DFT results

- monoclinic ZrO2 (P21/c), C on O's site next to Mg on Zr's site, charge 0, spin 1, on the O site with 3 Zr at a mean 2.09 Å, about C1 symmetry, nucleus: Zr with 6 O at 2.11 to 2.20 Å and 1 C at 2.36 Å, 2.36 Å from the atom with the most spin: DD-PBE0 on HSE06 geometries (remark: the isotropic part lacks core polarization) ⁹¹Zr dipolar hyperfine term T (A∥ = a_iso + 2T) -5.41 MHz